| Compound | Space group | System | Functional | Remark | Result |
|---|---|---|---|---|---|
| Mg$_{2}$OS | Cm | - | PBEsol | - | volume per atom 16.0 A^3/atom |
| CdHg$_{6}$Se$_{5}$Te$_{2}$ | R3m | on the lattice of MgHg6Se5Te2 | r2SCAN | without LO-TO splitting | highest-frequency Γ mode without LO–TO splitting 189 cm^-1 |